Calculations on the (001) face of Sr2MoO4 [Pbca] (terminated by half a plane of O over O, Sr2Mo, O, 2 O and O, from the bulk band edges) with DFT-HSE06 yield a CBM depth below vacuum of 2.6 eV.